Calculated properties

pyridine adsorbed on bare α-Al2O3(0001), coverage 0.73 per nm², intact by ωB97M-V//r2SCAN+rVV10 → adsorption energy (negative if bound) -2.03 eV
NO on the fluorinated (001) surface of monoclinic HfO₂ carrying 7.6 bridging F atoms per nm², coverage 0.95 per nm², intact by HSE06-D3//r2SCAN+rVV10 (remark: not checked against measurements; one of several forms of this termination; the surface is metastable, as it has a lower form) → adsorption energy (negative if bound) -0.47 eV
SiBr₄ on an unpassivated Ge(100) wafer surface, p(2×2) with buckled dimers, coverage 0.78 per nm², intact by r2SCAN+rVV10 (remark: this method missed its lab check; at best metastable, as a reacted form is lower in r2SCAN+rVV10) → adsorption energy (negative if bound) -0.55 eV
BF₃ on OH/H-terminated Si(100)-(2×1), one of each per dimer, with the OH groups all on one side of the dimer row, coverage 0.85 per nm², intact by ωB97M-V//r2SCAN+rVV10 (remark: not checked against measurements) → adsorption energy (negative if bound) -0.94 eV
TiF₃ on Si-terminated C54-TiSi₂(111) by RPBE//rev-vdW-DF2 (remark: the same calculation in rev-vdW-DF2 missed its lab check) → adsorption energy (negative if bound) -1.14 eV, formation energy (against Ti(s), HF(g) and H2(g)) -4.51 eV
AlMe2Cl adsorbed on β-Si3N4(0001) with 6.0 Si-H and 6.0 NH per nm², coverage 0.67 per nm², intact by rev-vdW-DF2//r2SCAN+rVV10 (remark: not checked against measurements; counts from the monomer, though the vapour can be largely dimers) → adsorption energy (negative if bound) -1.02 eV
H₂O on amorphous SiO₂ with 2.1 trimethylsiloxy (OSiMe3) and 2.1 OH groups per nm², coverage 0.69 per nm², intact by HSE06-D3//r2SCAN+rVV10 (remark: not checked against measurements; distant slab atoms move, so it may depend on the cell's size; one small patch, and a learned potential made the glass; the surface is metastable, as it has a lower form) → adsorption energy (negative if bound) -0.57 eV
CoCp2 adsorbed on fluorinated wurtzite ZnO(10-10), with 11.9 F per nm², coverage 0.75 per nm², intact by r2SCAN+rVV10 (remark: not checked against measurements; a self-trapped state could be lower; the gap nearly closes, so it's sensitive to the cell and method; the surface is metastable, as it has a lower form) → adsorption energy (negative if bound) -1.92 eV
MoO2Br adsorbed on Mo(110) precovered with 10.7 O per nm², 1.12 nm² cell by RPBE//rev-vdW-DF2 (remark: the same calculation in rev-vdW-DF2 missed its lab check on clean surfaces; the layer rearranges into a higher form than its reference, and a lower one may exist; the layer has a lower arrangement that the search missed) → adsorption energy (negative if bound) -2.21 eV
Mo/N-terminated β-Mo₂N(001) with adsorbed MoO₂Br₂ by r2SCAN+rVV10//rev-vdW-DF2 (remark: the same calculation in rev-vdW-DF2 missed its lab check) → adsorption energy (negative if bound) -6.13 eV, formation energy (against Mo(s), HBr(g), H2O(g) and H2(g)) -6.59 eV
Rh(CH2CHCH2)3 adsorbed on Rh(111) by RPBE//rev-vdW-DF2 (remark: the same calculation in rev-vdW-DF2 missed its lab check) → adsorption energy (negative if bound) 0.18 eV, formation energy (against Rh(s), CH4(g) and H2(g)) 11.68 eV
Si₀.₅Ge₀.₅(100)-(2×1) with H-capped dimers (one H per dimer atom) and adsorbed SiBr₄, coverage 0.82 per nm², intact by ωB97M-V//r2SCAN+rVV10 (remark: not checked against measurements; one random arrangement of the alloy) → adsorption energy (negative if bound) -0.51 eV
HCl/NiSi(111) with mixed Ni/Si termination by RPBE//rev-vdW-DF2 (remark: the same calculation in rev-vdW-DF2 missed its lab check) → adsorption energy (negative if bound) 0.04 eV
atomic Cl adsorbed on Si-terminated CoSi2(111) precovered with 10.8 O per nm², 1.12 nm² cell by rev-vdW-DF2 (remark: this method missed its lab check on clean surfaces; the surface itself rearranges; the layer rearranges into a lower form than its reference; the layer has a lower arrangement that the search missed; may include a further rebuilding of the surface) → adsorption energy (negative if bound) -3.81 eV, change in adsorption energy from the clean surface (positive if weaker) -0.59 eV
B₂H₆/monolayer MoS₂, freestanding, coverage 0.72 per nm², intact by rev-vdW-DF2//r2SCAN+rVV10 (remark: not checked against measurements) → adsorption energy (negative if bound) -0.23 eV
C₂H₆ on Al-terminated θ-CuAl₂(001) by r2SCAN+rVV10//rev-vdW-DF2 (remark: the same calculation in rev-vdW-DF2 missed its lab check) → adsorption energy (negative if bound) -0.20 eV, formation energy (against CH4(g) and H2(g)) 0.60 eV